Calculated properties

According to rev-vdW-DF2, the breakup of surface-bound RhCl(PF3)2 into adsorbed RhCl(PF3) and PF3 fragments on the (111) face of rhodium already carrying 5.1 C2H5 per square nanometer (surface cell area 1.57 nm²) (remark: this method missed its lab check on clean surfaces' barriers) has an Ea from the adsorbed reactant of 0.19 eV, a transition-state energy relative to the gas-phase reactant of -1.65 eV and a transition-state destabilisation relative to the clean surface, both energies referenced to the gas (positive = less stable) of 1.55 eV. According to RPBE//rev-vdW-DF2, AlCl2F(a) → AlClF(a) + Cl(a) on the Al-terminated (110) face of Al3Ta has an Ea from the adsorbed reactant of 0.52 eV and a transition-state energy relative to the gas-phase reactant of -1.09 eV. At the optB88-vdW//rev-vdW-DF2 level, scission of surface-bound CCHCHCHCHC into surface-bound CHCHCHCHC and a carbon adatom on Ir(111) (remark: the same calculation in rev-vdW-DF2 missed its lab check) shows an Ea from the adsorbed reactant of 1.79 eV. According to rev-vdW-DF2, the reaction SiH2N(C(CH3)(NCH3))(CH3)* → SiHN(C(CH3)(NCH3))(CH3)* + H* on Co/Si-terminated CoSi(100) (remark: this method missed its lab check; the top lies below the separated reactants or products) has an Ea from the adsorbed reactant of 0.23 eV. According to r2SCAN+rVV10//rev-vdW-DF2, the surface reaction CHNH2_ads → NH2_ads + CH_ads on NbSi2(10-12), Si termination (remark: the same calculation in rev-vdW-DF2 missed its lab check; the surface itself rearranges) has an Ea from the adsorbed reactant of 0.94 eV. At the rev-vdW-DF2 level, the reaction Mo(OH)* → Mo* + OH* on Mo/N-terminated β-Mo2N(001) (remark: this method missed its lab check) shows an Ea from the adsorbed reactant of 0.92 eV. At the RPBE//rev-vdW-DF2 level, the reaction AlH2(N(CH3)3)* → AlH2* + N(CH3)3* on Al/Rh-terminated RhAl(110) shows an Ea from the adsorbed reactant of 0.67 eV. At the RPBE//rev-vdW-DF2 level, the Ru(10-15) surface reaction C2(ad) → 2 C(ad) shows an Ea from the adsorbed reactant of 1.71 eV. At the optB88-vdW//rev-vdW-DF2 level, HCOOH* → HCO* + OH* on Co(0001) (remark: the same calculation in rev-vdW-DF2 missed its lab check; the barrier may be far too high, as the path may not begin at the reactant's lowest pose) shows an Ea from the adsorbed reactant of 0.64 eV and a transition-state energy relative to the gas-phase reactant of -0.05 eV. According to r2SCAN+rVV10//rev-vdW-DF2, SiCl2F* → SiClF* + Cl* on the Si-terminated tetragonal MoSi2(112) surface (remark: the same calculation in rev-vdW-DF2 missed its lab check; the saddle has no imaginary mode on a rigid slab) has an Ea from the adsorbed reactant of 0.20 eV. According to r2SCAN+rVV10//rev-vdW-DF2, Si3H8* → SiH3SiH2* + SiH3* over the Si-terminated (011) facet of IrSi (b < a < c) (remark: the same calculation in rev-vdW-DF2 missed its lab check; it probably has a faster way to split; only an estimate, as no saddle converged; the top lies below the separated reactants or products) has an Ea from the adsorbed reactant of -0.16 eV and a transition-state energy relative to the gas-phase reactant of -0.86 eV. According to RPBE//rev-vdW-DF2, the reaction Hf(N(CH3)2)(NH)* → Hf(N(CH3)2)* + NH* on Hf/N-terminated HfN(100) (remark: the program warned about an electronic state) has an Ea from the adsorbed reactant of 2.41 eV. At the optB88-vdW//rev-vdW-DF2 level, the reaction MoO2(acac)* → MoO2* + acac* on Mo(321) (acac: acetylacetonate) (remark: the same calculation in rev-vdW-DF2 missed its lab check; a lower path, on which other bonds change too, may exist; a much lower path may exist) shows an Ea from the adsorbed reactant of 1.53 eV. According to rev-vdW-DF2, Al(CH3CH(CH2)CH3)3Cl* → Al(CH3CH(CH2)CH3)3* + Cl* on the Al-terminated Al3Ti(110) surface (remark: this method missed its lab check; only an estimate, as no saddle converged) has an Ea from the adsorbed reactant of 0.50 eV. At the optB88-vdW//rev-vdW-DF2 level, the elementary step CH3CH* → CH2CH* + H* at the Al/Ir-terminated (110) surface of IrAl (remark: the same calculation in rev-vdW-DF2 missed its lab check) shows an Ea from the adsorbed reactant of 0.65 eV. According to rev-vdW-DF2, SiO* + * → O* + Si* on Al-terminated θ-CuAl2(001), with * a surface site (remark: this method missed its lab check) has an Ea from the adsorbed reactant of 0.48 eV and a transition-state energy relative to the gas-phase reactant of -2.16 eV. At the r2SCAN+rVV10//rev-vdW-DF2 level, the reaction CH2CH* → CH2C* + H* on N-terminated ε-TaN(10-11) (remark: the same calculation in rev-vdW-DF2 missed its lab check) shows an Ea from the adsorbed reactant of 1.13 eV. At the optB88-vdW//rev-vdW-DF2 level, BO* → B* + O* on Ni/Si-terminated NiSi(111) (remark: the same calculation in rev-vdW-DF2 missed its lab check; the barrier may be too low, as DFT didn't follow the whole path) shows an Ea from the adsorbed reactant of 1.36 eV. At the RPBE//rev-vdW-DF2 level, the reaction CH3CH2CH2CH* → CH3CH2CH2C* + H* on Al-terminated RuAl(100) shows an Ea from the adsorbed reactant of 1.72 eV. At the optB88-vdW//rev-vdW-DF2 level, SiF2I(a) → SiFI(a) + F(a) on the Si-terminated (111) face of NiSi2 (remark: the same calculation in rev-vdW-DF2 missed its lab check) shows an Ea from the adsorbed reactant of 1.04 eV. According to r2SCAN+rVV10//rev-vdW-DF2, the reaction CHOH* → HCO* + H* on Ni(111) (remark: the same calculation in rev-vdW-DF2 missed its lab check) has an Ea from the adsorbed reactant of 0.84 eV. At the RPBE//rev-vdW-DF2 level, CH3* -> CH2* + H* on RhSi(011) with the MnP structure, Si-terminated, in the b < a < c setting shows an Ea from the adsorbed reactant of 1.49 eV. According to rev-vdW-DF2, splitting of CH3OH* into CH3* + OH* on the mixed nitrogen/titanium-terminated TiN(100) surface (remark: this method missed its lab check) has an Ea from the adsorbed reactant of 1.27 eV and a transition-state energy relative to the gas-phase reactant of 0.55 eV. At the optB88-vdW//rev-vdW-DF2 level, the reaction Pt(acac)* → Pt* + acac* on Si-terminated PtSi(011) (axes b < a < c) (acac: acetylacetonate) (remark: the same calculation in rev-vdW-DF2 missed its lab check) shows an Ea from the adsorbed reactant of 0.48 eV. At the r2SCAN+rVV10//rev-vdW-DF2 level, the reaction cyclo[C(CH2CH3)(Si)CHCHCHCH]* → (EtCp)* + Si* on Si-terminated CoSi2(111) (remark: the same calculation in rev-vdW-DF2 missed its lab check) shows an Ea from the adsorbed reactant of 0.89 eV. At the optB88-vdW//rev-vdW-DF2 level, the reaction Ti(CH3CH(CH2)CH3)Br3* → Ti(CH3C(CH2)CH3)Br3* + H* on Al-terminated γ-TiAl(110) (remark: the same calculation in rev-vdW-DF2 missed its lab check; further bonds break past the saddle) shows an Ea from the adsorbed reactant of 0.81 eV. According to r2SCAN+rVV10//rev-vdW-DF2, the elementary step AlClI3* → AlClI2* + I* at the Al/Ni-terminated (110) surface of NiAl (remark: the same calculation in rev-vdW-DF2 missed its lab check; an adsorbate has partly split; the saddle has no imaginary mode on a rigid slab) has an Ea from the adsorbed reactant of 0.02 eV. At the optB88-vdW//rev-vdW-DF2 level, the reaction Pt(MeCp)(CH3)3* → Pt(CH3)3* + (MeCp)* on Pt(111) (remark: the same calculation in rev-vdW-DF2 missed its lab check) shows an Ea from the adsorbed reactant of 0.44 eV and a transition-state energy relative to the gas-phase reactant of -1.05 eV. According to rev-vdW-DF2, the step with initial state CF* and final state C* + F* on Cu (111) (remark: this method missed its lab check) has an Ea from the adsorbed reactant of 1.73 eV. According to r2SCAN+rVV10//rev-vdW-DF2, PF2(a) → PF(a) + F(a) on the Si-terminated (110) face of Mo3Si (remark: the same calculation in rev-vdW-DF2 missed its lab check) has an Ea from the adsorbed reactant of 0.37 eV. According to RPBE//rev-vdW-DF2, the dissociation of adsorbed CH3CHCH into adsorbed CH2CHCH and H on Si/Ti-terminated C54 TiSi2(131) (a < b < c setting) has an Ea from the adsorbed reactant of 0.37 eV. According to rev-vdW-DF2, the surface reaction TaI(ads) → Ta(ads) + I(ads) on Si-terminated TaSi2(10-12) (remark: this method missed its lab check; the surface itself rearranges) has an Ea from the adsorbed reactant of 1.49 eV.